Computed values

DFT-r2SCAN run on Al₃Y₃Zn₂ (1 1 0) surface (#63), 8.1 Å thick finished: surface energy = 1.44 J/m²
DFT-HSE06 run on AgCuHf₂ (#99), neutral Hf monovacancy (V_Hf) (next to 4 Ag, 2 Cu and 8 Hf), 32-atom host supercell, chemical potentials taken from the elemental phases (remark: doubtful: it includes the strain energy of another functional's geometry) finished: formation energy = 3.10 eV
DFT-r2SCAN run on AlCaGaIr (0 0 1) surface (#12), 7.1 Å thick finished: mean distance to the nearest neighbour = 2.557 Å, distance between the film's outermost nuclei = 6.043 Å, shortest distance between two atoms = 2.431 Å
HISS run on As₃Nb₄P₃Ta₂ (#1) finished: density of states within about 0.4 eV of the Fermi level = 0.122 states/eV per atom
DFT-PBEsol run on CV₂, (110) slab, ~7 Å thick, outermost V replaced by Cr finished: density of states within about 0.2 eV of the Fermi level = 0.902 states/eV per atom, spin polarisation near the Fermi level = 10.44 %, largest spin moment on one atom = 0.913 μB
HSE12s run on Ag2Cu5 (I4/mmm), (101) surface, 8.2 Å film finished: density of states within about 0.2 eV of the Fermi level = 0.260 states/eV per atom
EAM (force field) run on Ni₉Ti₂Zr (0001) surface (#166), 6.2 Å thick finished: surface energy = 1.76 J/m²
HSE12s run on Cl₃FK₂V (#71) (remark: not the ground state) finished: net magnetic moment = 0.43 μB per atom